Simulation summary

We ran LAK with a full core hole on r²SCAN geometries on an O atom (neighbours Ga at 1.84 Å (which has 4 O), Ga at 1.84 Å (4 O), Zn at 2.03 Å (4 O); 3.77 Å from the defect) at an O vacancy (charge 0; the missing O was bonded to 1 In and 2 Ga; nearest metals Ga at 1.9 Å, In at 2.2 Å, Ga at 3.0 Å, In at 3.0 Å and Zn at 3.5 Å) in amorphous form of InGaZnO4 (broadening of 1 eV, energy axis shifted so the ZnO peak matches experiment) (remark: not checked against measurements; a learned potential made the glass; includes a lasting rearrangement of the glass) and found that its O K-edge XAS peak cross-section (1st of 4 peaks) is 1.06 Mb, its absolute height of the 2nd of 4 peaks in the oxygen K-edge absorption spectrum is 1.00 Mb, its O K-edge XANES peak cross-section (peak 3 of 4) is 0.61 Mb and its cross section at the 4th of 4 maxima in the O K-edge XANES is 0.39 Mb. We ran LAK with a full core hole on r²SCAN geometries on an O atom (neighbours Ga at 1.84 Å (which has 4 O), In at 2.02 Å (4 O), In at 2.25 Å (5 O)) in amorphous indium gallium oxide with an atomic In:Ga ratio of 1:1 (sample 4, generated by quenching, no defect introduced, smeared by 1 eV, energy axis anchored to the peak position measured for ZnO) (remark: not checked against measurements; a learned potential made the glass) and found that its O K-edge XAS peak cross-section (1st of 4 peaks) is 0.97 Mb, its absolute height of the 2nd of 4 peaks in the oxygen K-edge absorption spectrum is 0.76 Mb, its O K-edge XANES peak cross-section (peak 3 of 4) is 0.51 Mb and its cross section at the 4th of 4 maxima in the O K-edge XANES is 0.47 Mb. We ran r²SCAN with a full core hole on an O atom (neighbours Ga at 1.83 Å (which has 4 O), Zn at 1.94 Å (4 O), Ga at 2.07 Å (5 O), In at 2.43 Å (6 O)) in a-In–Ga–Zn–O with cation ratio In:Ga:Zn = 1:3:2 (sample 4, generated by quenching, no defect introduced, smeared by 1 eV, energy axis anchored to the peak position measured for ZnO) (remark: not checked against measurements; a learned potential made the glass) and found that its O K-edge XAS peak cross-section (1st of 4 peaks) is 1.27 Mb, its absolute height of the 2nd of 4 peaks in the oxygen K-edge absorption spectrum is 1.06 Mb, its O K-edge XANES peak cross-section (peak 3 of 4) is 0.38 Mb and its cross section at the 4th of 4 maxima in the O K-edge XANES is 0.39 Mb. When an O atom (neighbours Ga at 1.83 Å (which has 5 O), In at 2.08 Å (5 O), In at 2.11 Å (6 O)) in a-In–Ga–Zn–O with cation ratio In:Ga:Zn = 3:1:2 (sample 2, generated by quenching, no defect introduced, smeared by 1 eV, energy axis anchored to the peak position measured for ZnO) is calculated with r²SCAN with a full core hole (remark: not checked against measurements; a learned potential made the glass), the O K-edge XAS peak cross-section (1st of 4 peaks) is 1.17 Mb, the absolute height of the 2nd of 4 peaks in the oxygen K-edge absorption spectrum is 0.76 Mb, the O K-edge XANES peak cross-section (peak 3 of 4) is 0.64 Mb and the cross section at the 4th of 4 maxima in the O K-edge XANES is 0.46 Mb. We ran LAK with a full core hole on r²SCAN geometries on an O atom (neighbours Zn at 1.93 Å (which has 4 O), Zn at 1.98 Å (4 O), Zn at 2.00 Å (5 O), Zn at 2.18 Å (5 O)) in amorphous indium zinc oxide with an atomic In:Zn ratio of 1:3 (sample 2, generated by quenching, no defect introduced, smeared by 1 eV, energy axis anchored to the peak position measured for ZnO) (remark: not checked against measurements; a learned potential made the glass) and found that its O K-edge XAS peak cross-section (1st of 2 peaks) is 0.88 Mb and its absolute height of the 2nd of 2 peaks in the oxygen K-edge absorption spectrum is 0.93 Mb. When an O atom (neighbours Ga at 1.82 Å (which has 4 O), Zn at 1.91 Å (4 O), In at 2.18 Å (6 O)) in a-In–Ga–Zn–O with cation ratio In:Ga:Zn = 2:1:1 (sample 3, generated by quenching, no defect introduced, smeared by 1 eV, energy axis anchored to the peak position measured for ZnO) is calculated with r²SCAN with half a core hole (remark: not checked against measurements; a learned potential made the glass), the O K-edge XAS peak cross-section (1st of 4 peaks) is 0.80 Mb, the absolute height of the 2nd of 4 peaks in the oxygen K-edge absorption spectrum is 0.95 Mb, the O K-edge XANES peak cross-section (peak 3 of 4) is 1.17 Mb and the cross section at the 4th of 4 maxima in the O K-edge XANES is 0.45 Mb. When an O atom (neighbours In at 2.14 Å (which has 5 O), In at 2.14 Å (5 O), In at 2.15 Å (5 O), In at 2.23 Å (5 O)) in amorphous form of In2O3 (sample 4, generated by quenching, no defect introduced, smeared by 1 eV, energy axis anchored to the peak position measured for ZnO) is calculated with LAK with a full core hole on r²SCAN geometries (remark: not checked against measurements; a learned potential made the glass), the O K-edge XAS peak cross-section (1st of 2 peaks) is 1.00 Mb and the absolute height of the 2nd of 2 peaks in the oxygen K-edge absorption spectrum is 0.91 Mb. We ran r²SCAN with a full core hole on an O atom (neighbours Ga at 1.89 Å (which has 4 O), Zn at 1.96 Å (4 O), Zn at 2.04 Å (4 O), Zn at 2.09 Å (5 O); 2.46 Å from the defect) at an O vacancy (charge +2; the missing O was bonded to 1 In and 3 Zn; nearest metals Zn at 2.0 Å, Zn at 2.3 Å, In at 2.4 Å, Zn at 2.6 Å and Zn at 3.3 Å) in a-In–Ga–Zn–O with cation ratio In:Ga:Zn = 1:1:4 (broadening of 1 eV, energy axis shifted so the ZnO peak matches experiment) (remark: not checked against measurements; a learned potential made the glass) and found that its O K-edge XAS peak cross-section (1st of 2 peaks) is 1.30 Mb and its absolute height of the 2nd of 2 peaks in the oxygen K-edge absorption spectrum is 0.37 Mb.